{"formula": "TaB2", "sg": "P6/mmm, #191", "case": "Pt_i migration", "xc": "r2SCAN meta-GGA", "QTAIM (Bader) net atomic charge of Pt at the saddle point [e]": -0.85, "Pt magnetic moment at the saddle point [μ_B]": 0, "relaxation volume at the saddle point [Å^3]": 30.0, "minimum Pt-B distance at the transition state [Å]": 2.24, "minimum Pt-Ta distance at the transition state [Å]": 2.54}
{"formula": "water-induced Si–O bond scission in aqueous Si(OSiH3)(OH)2-OSiH3 (a molecular model of SiO2)", "case": "associative reaction in pure water with 6 more waters included explicitly", "xc": "ωB97M-V/C-PCM//B3LYP-D4", "remark": "this method missed its lab check; in ωB97M-V/SMD it lies below a neighboring minimum, so is no barrier from that side", "ΔG‡(TS1) vs. separated reactants (Si–O formation + H transfer, 25 °C) [kJ mol⁻¹]": 81.6, "free energy of the third transition state (Si-O bond breaking) with respect to the isolated reactants at 25 °C [kJ mol⁻¹]": 71.7}
{"formula": "Si_ad on Pt(111)", "xc": "rev-vdW-DF2", "d(Si_ads–Pt_surf), shortest [Å]": 2.33}
{"formula": "unmodified copper (110)", "case": "ordered monolayer of the carboxylic acid C13H26O2 (R-COOH → RCOO* + ½ H2, R = dodecyl), molecules packed at 4.46 per nm², 2 to a cell", "xc": "rev-vdW-DF2", "remark": "this kind of calculation missed its lab check", "d_SAM (top uncoated-surface atom to top adsorbate atom, excl. H) [Å]": 14.6}
{"formula": "Zn_n cluster (n = 6) adsorbed on a 1T-phase PtSe2 monolayer", "case": "no reaction with the surface", "xc": "HSE06+D3(BJ)//r2SCAN+rVV10", "remark": "the same calculation in r2SCAN+rVV10 missed its lab check; a larger cell may hold a lower, longer shape; the program warned about an electronic state; the flat form isn't level", "energy of the heaped or upright form relative to the flat-lying form [eV]": 0.30}
{"formula": "non-crystalline Ga-Zn oxide of metal composition Ga:Zn = 2:1", "case": "Zn atom (neighbours O at 1.91, 1.93, 1.99 and 2.05 Å; nearest metal Zn at 2.97 Å; 2.57 Å from the defect) at interstitial H (charge +1; as a hydroxyl; nearest metals Ga at 2.4 Å, Ga at 2.6 Å, Zn at 2.6 Å, Ga at 2.6 Å and Zn at 3.2 Å)", "xc": "HSE06 on r2SCAN geometries", "remark": "such values missed their lab check; a learned potential made the glass", "QCC C_Q for Zn-67 [MHz]": 11.0, "η (EFG)": 0.22}
{"formula": "Sb adatom at a close-packed Ta(110) step", "xc": "r2SCAN+rVV10", "remark": "this method missed its lab check on barriers; the slab's magnetism may be an artefact", "activation energy for adatom hopping along the foot of the step [eV]": 0.650}
{"formula": "zinc- and titanium-codoped wurtzite AlN, with 16.7% and 16.7% of cation sites occupied, respectively", "case": "(0001) film, +2% biaxial strain, one Al32Zn8Ti8N48 SQS, lowest-barrier unconstrained switching path found, 48 f.u.", "xc": "DFT-LDA", "remark": "not checked against measurements", "transition-state energy for polarization switching, relative to the initial polar state [meV per formula unit]": 70.3}
{"formula": "amorphous In-Ga-Zn-O (In:Ga:Zn = 1:1:2)", "case": "In atom (with a share of the trapped electrons; neighbours O at 2.15, 2.25, 2.26, 2.26 and 2.47 Å; nearest metal Zn at 2.60 Å; 4.14 Å from the defect) at interstitial H (charge -1; as a hydroxyl; nearest metals Zn at 2.5 Å, Zn at 2.5 Å, Zn at 2.7 Å, Ga at 2.8 Å and In at 3.1 Å)", "xc": "r2SCAN meta-GGA", "remark": "such values missed their lab check, which had only other elements; a learned potential made the glass; it may ionize in a larger cell; metals trap two of the electrons, and in HSE06 such forms are almost never as stable as charge +1; includes a lasting rearrangement of the glass", "¹¹⁵In NQCC (C_Q) [MHz]": 78, "η (EFG)": 0.49}
{"formula": "gas-phase oxidative addition of GeH4 to Ru(C6H6) to form RuH(C6H6)(GeH3)", "xc": "ωB97M-V on a saddle from the learned potential OrbMol-v2", "remark": "not checked against measurements; DFT didn't confirm this saddle", "electronic energy change from the separated reactants to the transition structure on the singlet potential energy surface [kJ mol⁻¹]": 32.8}
{"formula": "Al7BN8", "sg": "Cm, #8", "case": "point defect Nb_B, alloy with ordered site occupancies", "xc": "HSE06 hybrid DFT", "zero-phonon line energy E_ZPL for capture of an electron by the defect with charge +2 [eV]": 2.65, "reorganization energy for electron capture by the q = +2 defect [eV]": 0.84, "⟨ħω⟩ (e⁻ capture, initial q = +2) [meV]": 95, "lower-bound estimate of the Huang–Rhys parameter S for electron trapping in charge state +2": 8.8, "classical NMP barrier (e⁻ capture, initial charge state +2) [eV]": 0.98, "PL peak position for radiative electron capture by the +2 charge state [eV]": 1.81}
{"formula": "gaseous Co(acac)(C2H4)", "case": "name: (acetylacetonato)(ethylene)cobalt", "xc": "G0W0@ωB97X-D3(BJ)//ωB97X-D3(BJ)", "remark": "not checked against measurements", "binding energy of occupied level 19 counted down from the HOMO, degenerate levels counted once [eV]": 12.8, "binding energy of occupied level 20 counted down from the HOMO, degenerate levels counted once [eV]": 12.9, "binding energy of occupied level 21 counted down from the HOMO, degenerate levels counted once [eV]": 12.9, "binding energy of occupied level 22 counted down from the HOMO, degenerate levels counted once [eV]": 12.9, "binding energy of occupied level 23 counted down from the HOMO, degenerate levels counted once [eV]": 13.5, "binding energy of occupied level 24 counted down from the HOMO, degenerate levels counted once [eV]": 13.7}
{"formula": "the first transition state in the aqueous cleavage of the Si-N bond of Si(NH2)(OH)2-NHSiH3 (a cluster model of silicon nitride) by H2F3⁻", "case": "3 further explicit waters, etchant at 1 mol/L, associative path; at this point: Si-F forms", "xc": "B3LYP-D4/C-PCM", "Si-N bond distance (bond to the leaving group) [Å]": 1.696, "imaginary-mode frequency ν_i (magnitude) [1/cm]": 134, "interatomic distance r(Si-F) for the developing bond [Å]": 2.361, "angle between the incoming and leaving groups at the reaction center [degrees]": 78}
{"formula": "zinc-blende GaP", "sg": "F-43m", "case": "Hf on Ga's site, net spin 0 μB at charge +1 and 1 μB at charge 0", "xc": "DD-r2SCAN", "remark": "such barriers missed their lab check, and real ones can be far lower", "activation barrier for capture of an electron at charge +1, Marcus model [eV]": 1.35}
{"formula": "amorphous In-Ga-Zn-O (In:Ga:Zn = 1:3:6)", "case": "Ga atom (bonded to 4 O; 3.35 Å from the defect) at an O vacancy (charge 0; the missing O was bonded to 2 Ga and 1 Zn; nearest metals Ga at 1.5 Å, Ga at 1.6 Å, Zn at 2.4 Å, Ga at 3.3 Å and Zn at 3.5 Å)", "xc": "r2SCAN meta-GGA", "remark": "not checked against measurements; a learned potential made the glass; with the core hole its sign may differ", "ΔE_B(Ga 1s, initial state) with respect to the pristine-film Ga average [eV]": 0.67, "Ga 1s BE shift (initial state only, same atom, defective minus pristine) [eV]": 0.12}
{"formula": "TiTaN2", "sg": "I4_1/amd, #141", "case": "point defect H_i, 1 bar H2 atmosphere, in the absence of compound formation", "xc": "PBEsol on rescaled r2SCAN geometries", "remark": "not checked against measurements; the real crystal is probably full of vacancies, unlike this ideal one", "log10 of the hydrogen solubility (atoms per host atom) at 100 °C": -36.4, "log10 of the hydrogen solubility (atoms per host atom) at 400 °C": -21.8, "log10 of the hydrogen solubility (atoms per host atom) at 800 °C": -15.1}